formula; symmetry; system; functional; energy of formation [eV]
ZrIrGa5; P4/mmm; neutral Ir vacancy, 28-atom cell, from the pure elements; DFT (PBEsol); 1.7